Simulation summary

Calculations on the (10-12) surface of Sc2Zr3N4 in P-3m1 with DFT-PBEsol yield a WF of 3.02 eV.

With DFT-r2SCAN, we obtain for the (001) surface of La2Pd3Au4 in Cmcm a WF of 4.25 eV.

With DFT-r2SCAN, we obtain for Tl<sub>5</sub>Pb (021) in Cmmm, no. 65 a WF of 3.59 eV.

With DFT-r2SCAN, we obtain for the (100) surface of Ti in Pm-3n (remark: perhaps lowered by a distortion) a surface energy of 1.70 J/m². In the lab, Ti (phase not stated) shows a mean surface energy of 1.69 J/m² (at the melting point).